First-principles data

| Crystal | Symmetry | Theory | Result |
|---|---|---|---|
| Ba2PdZn4Ga3 | P-4m2 | DFT (r2SCAN) | Ba 5p electron count per atom (filled states) 6.0; Ba 5p-band center vs. E<sub>F</sub> (occupied states) -13.37 eV; Pd 4d electron count per atom (filled states) 9.6; Pd 4d-band center vs. E<sub>F</sub> (occupied states) -2.74 eV; Zn 3d electron count per atom (filled states) 10; Zn 3d-band center vs. E<sub>F</sub> (occupied states) -7.27 eV |
| Li<sub>2</sub>CuCdF<sub>6</sub> | C2/c | r²SCAN+U | Cu 3d electron count per atom (filled states) 9.1; barycentre of the filled part of the Cu 3d band referenced to the valence band edge E<sub>v</sub> -2.71 eV; Cd 4d electron count per atom (filled states) 10; barycentre of the filled part of the Cd 4d band referenced to the valence band edge E<sub>v</sub> -5.81 eV; F 2p electron count per atom (filled states) 5.8; barycentre of the filled part of the F 2p band referenced to the valence band edge E<sub>v</sub> -2.59 eV |
| CaNiZnSi2 | I-4m2 | DFT (r2SCAN) | Ni 3d electron count per atom (filled states) 9.0; Ni 3d-band center vs. E<sub>F</sub> (occupied states) -1.88 eV; Zn 3d electron count per atom (filled states) 9.9; Zn 3d-band center vs. E<sub>F</sub> (occupied states) -7.84 eV; Si 3p electron count per atom (filled states) 3.6; Si 3p-band center vs. E<sub>F</sub> (occupied states) -3.27 eV |
| HfTi<sub>3</sub>Bi<sub>2</sub>As<sub>2</sub> | P3m1 | DFT (r2SCAN) | Hf 5d electron count per atom (filled states) 3.2; Hf 5d-band center vs. E<sub>F</sub> (occupied states) -2.83 eV; Ti 3d electron count per atom (filled states) 3.0; Ti 3d-band center vs. E<sub>F</sub> (occupied states) -1.99 eV; Bi 6s electron count per atom (filled states) 1.7; Bi 6s-band center vs. E<sub>F</sub> (occupied states) -11.26 eV |
| dipotassium sulfite (K<sub>2</sub>SO<sub>3</sub>) | P-3m1 | DFT (r2SCAN) | K 3p electron count per atom (filled states) 6.0; barycentre of the filled part of the K 3p band referenced to the valence band edge E<sub>v</sub> -12.42 eV; S 3p electron count per atom (filled states) 2.1; barycentre of the filled part of the S 3p band referenced to the valence band edge E<sub>v</sub> -5.05 eV; O 2p electron count per atom (filled states) 4.9; barycentre of the filled part of the O 2p band referenced to the valence band edge E<sub>v</sub> -3.02 eV |
| LaNi<sub>2</sub>Bi<sub>2</sub> | P4/nmm | DFT (r2SCAN) | Bi 6s electron count per atom (filled states) 1.7; Bi 6s-band center vs. E<sub>F</sub> (occupied states) -11.52 eV; Bi 6p electron count per atom (filled states) 3.5; Bi 6p-band center vs. E<sub>F</sub> (occupied states) -3.50 eV |
| Na<sub>4</sub>Au<sub>2</sub>SbAs | Amm2 | DFT (r2SCAN) | Au 5d electron count per atom (filled states) 9.8; barycentre of the filled part of the Au 5d band referenced to the valence band edge E<sub>v</sub> -4.10 eV; Sb 5s electron count per atom (filled states) 1.7; barycentre of the filled part of the Sb 5s band referenced to the valence band edge E<sub>v</sub> -8.86 eV; Sb 5p electron count per atom (filled states) 4.4; barycentre of the filled part of the Sb 5p band referenced to the valence band edge E<sub>v</sub> -1.78 eV |
| SrZnV<sub>2</sub>O<sub>7</sub> | P2<sub>1</sub>/c | DFT (r2SCAN) | Zn 3d electron count per atom (filled states) 9.9; barycentre of the filled part of the Zn 3d band referenced to the valence band edge E<sub>v</sub> -4.12 eV; V 3d electron count per atom (filled states) 2.9; barycentre of the filled part of the V 3d band referenced to the valence band edge E<sub>v</sub> -3.17 eV; O 2p electron count per atom (filled states) 4.9; barycentre of the filled part of the O 2p band referenced to the valence band edge E<sub>v</sub> -2.22 eV |
| La2Mg4CoPd | Amm2 | DFT (r2SCAN) | La 5d electron count per atom (filled states) 2.8; La 5d-band center vs. E<sub>F</sub> (occupied states) -1.74 eV; La 4f electron count per atom (filled states) 0.2; La 4f-band center vs. E<sub>F</sub> (occupied states) -1.34 eV; Co 3d electron count per atom (filled states) 7.9; Co 3d-band center vs. E<sub>F</sub> (occupied states) -2.14 eV |
| Ti<sub>6</sub>MoRh<sub>5</sub> | Cmmm | DFT (r2SCAN) | Ti 3d electron count per atom (filled states) 2.8; Ti 3d-band center vs. E<sub>F</sub> (occupied states) -2.74 eV; Mo 4d electron count per atom (filled states) 5.6; Mo 4d-band center vs. E<sub>F</sub> (occupied states) -2.27 eV; Rh 4d electron count per atom (filled states) 8.3; Rh 4d-band center vs. E<sub>F</sub> (occupied states) -3.66 eV |
| RhPtSi | F-43m | DFT (r2SCAN) | Rh 4d electron count per atom (filled states) 8.4; Rh 4d-band center vs. E<sub>F</sub> (occupied states) -2.72 eV; Pt 5d electron count per atom (filled states) 9.0; Pt 5d-band center vs. E<sub>F</sub> (occupied states) -4.00 eV; Si 3p electron count per atom (filled states) 2.7; Si 3p-band center vs. E<sub>F</sub> (occupied states) -4.86 eV |
| K4Er(P3O9)2Cl·3H2O | P63/m | DFT (r2SCAN) | P 3p electron count per atom (filled states) 1.2; barycentre of the filled part of the P 3p band referenced to the valence band edge E<sub>v</sub> -5.89 eV; O 2p electron count per atom (filled states) 5.0; barycentre of the filled part of the O 2p band referenced to the valence band edge E<sub>v</sub> -3.27 eV; Cl 3p electron count per atom (filled states) 5.8; barycentre of the filled part of the Cl 3p band referenced to the valence band edge E<sub>v</sub> -0.14 eV |
| Pu<sub>2</sub>Pt<sub>2</sub>In | P4/mbm | DFT (r2SCAN) | Pu 6d electron count per atom (filled states) 2.3; Pu 6d-band center vs. E<sub>F</sub> (occupied states) -3.20 eV; Pu 5f electron count per atom (filled states) 5.3; Pu 5f-band center vs. E<sub>F</sub> (occupied states) -1.05 eV; Pt 5d electron count per atom (filled states) 8.9; Pt 5d-band center vs. E<sub>F</sub> (occupied states) -3.60 eV |
| austinite (calcium zinc arsenate hydroxide) | - | DFT (r2SCAN) | As 4p electron count per atom (filled states) 1.2; barycentre of the filled part of the As 4p band referenced to the valence band edge E<sub>v</sub> -5.02 eV; O 2p electron count per atom (filled states) 5.1; barycentre of the filled part of the O 2p band referenced to the valence band edge E<sub>v</sub> -2.92 eV |
| Cs<sub>2</sub>LiAlBi<sub>2</sub> | Ibam | r²SCAN+rVV10 | Cs 5p electron count per atom (filled states) 5.9; barycentre of the filled part of the Cs 5p band referenced to the valence band edge E<sub>v</sub> -9.67 eV; Al 3p electron count per atom (filled states) 1.9; Bi 6s electron count per atom (filled states) 1.7; barycentre of the filled part of the Bi 6s band referenced to the valence band edge E<sub>v</sub> -10.23 eV; Bi 6p electron count per atom (filled states) 4.2 |
| Nb<sub>3</sub>Zn<sub>3</sub>N | Fd-3m | DFT (r2SCAN) | Nb 4d electron count per atom (filled states) 4.3; Nb 4d-band center vs. E<sub>F</sub> (occupied states) -2.46 eV; Zn 3d electron count per atom (filled states) 9.9; Zn 3d-band center vs. E<sub>F</sub> (occupied states) -7.49 eV; N 2p electron count per atom (filled states) 4.0; N 2p-band center vs. E<sub>F</sub> (occupied states) -5.94 eV |
| Ti3In2Al | P4/mmm | DFT (r2SCAN) | Al 3p electron count per atom (filled states) 2.4; Al 3p-band center vs. E<sub>F</sub> (occupied states) -2.89 eV |
| La<sub>4</sub>FeSn | P-1 | DFT (r2SCAN) | La 5d electron count per atom (filled states) 2.3; La 5d-band center vs. E<sub>F</sub> (occupied states) -1.43 eV; La 4f electron count per atom (filled states) 0.1; La 4f-band center vs. E<sub>F</sub> (occupied states) -1.02 eV; Fe 3d electron count per atom (filled states) 6.7; Fe 3d-band center vs. E<sub>F</sub> (occupied states) -2.53 eV |
| half-Heusler MgCuSb | F-43m | DFT (r2SCAN) | Cu 3d electron count per atom (filled states) 9.8; Cu 3d-band center vs. E<sub>F</sub> (occupied states) -4.06 eV; Sb 5s electron count per atom (filled states) 1.8; Sb 5s-band center vs. E<sub>F</sub> (occupied states) -10.25 eV; Sb 5p electron count per atom (filled states) 4.5; Sb 5p-band center vs. E<sub>F</sub> (occupied states) -3.70 eV |
| Zr<sub>4</sub>CuAs | P4/mcc | DFT (r2SCAN) | As 4p electron count per atom (filled states) 3.6; As 4p-band center vs. E<sub>F</sub> (occupied states) -4.19 eV |
| Sc2ZrRu | Immm | DFT (r2SCAN) | Sc 3d electron count per atom (filled states) 1.9; Sc 3d-band center vs. E<sub>F</sub> (occupied states) -1.37 eV; Zr 4d electron count per atom (filled states) 3.0; Zr 4d-band center vs. E<sub>F</sub> (occupied states) -1.62 eV; Ru 4d electron count per atom (filled states) 7.5; Ru 4d-band center vs. E<sub>F</sub> (occupied states) -2.28 eV |
| Rh2ZrIn | I4/mmm | DFT (r2SCAN) | In 5p electron count per atom (filled states) 2.2; In 5p-band center vs. E<sub>F</sub> (occupied states) -3.48 eV |
| Sn<sub>2</sub>(PO<sub>4</sub>)<sub>2</sub>(SO<sub>4</sub>) | Cc | DFT (r2SCAN) | S 3p electron count per atom (filled states) 1.2; barycentre of the filled part of the S 3p band referenced to the valence band edge E<sub>v</sub> -6.95 eV; O 2p electron count per atom (filled states) 5.0; barycentre of the filled part of the O 2p band referenced to the valence band edge E<sub>v</sub> -2.89 eV |
| TaW2Se4S2 | R3m | r²SCAN+rVV10 | Ta 5d electron count per atom (filled states) 3.8; W 5d electron count per atom (filled states) 5.0; W 5d-band center vs. E<sub>F</sub> (occupied states) -2.97 eV; Se 4p electron count per atom (filled states) 4.2; Se 4p-band center vs. E<sub>F</sub> (occupied states) -3.51 eV; S 3p electron count per atom (filled states) 4.4 |